Calculated properties

At the DFT-r2SCAN level, an In atom (bonded to 6 O; 3.58 Å from the defect) at an O vacancy holding one H (charge +1; as H on metal; the missing O was bonded to 1 In, 2 Ga and 1 Zn; nearest metals Zn at 2.0 Å, Ga at 2.2 Å, In at 2.3 Å, Zn at 3.3 Å and Ga at 3.4 Å) in a-InGaZnO₄ (remark: such values missed their lab check, which had only other elements; a learned potential made the glass; includes a lasting rearrangement of the glass) shows an indium-115 quadrupolar coupling C_Q of -224 MHz and a η (EFG) of 0.49.